Computed values

Within PBEsol on HSE06 geometries, Ga_In in bixbyite indium oxide (Ia-3) (charge +1, spin 1/2, on the In site with 6 O at a mean 2.18 Å, about C1 symmetry, nucleus: In with 6 O at 2.12 to 2.23 Å, 2.23 Å from the atom with the most spin) (remark: the isotropic part lacks core polarization) is found to have an isotropic ¹¹⁵In hyperfine coupling a of -119 MHz and an axial ¹¹⁵In hyperfine coupling b (A∥ = a + 2b) of -1.98 MHz.